Computed values

Calculations on tetragonal P42/nmc Hf₀.₅Zr₀.₅O₂ with Ge and Ce substituting 6.25% and 6.25% of the cations, respectively (stress-free, one quasi-random Hf14Zr14Ge2Ce2O64 cell) with r2SCAN+rVV10 yield an average dynamical charge of Ge, Born (transverse) of 3.81 e, an average dynamical charge of Hf, Born (transverse) of 5.34 e, an average dynamical charge of Zr, Born (transverse) of 5.42 e, an average dynamical charge of Ce, Born (transverse) of 5.40 e and an average dynamical charge of O, Born (transverse) of -2.64 e.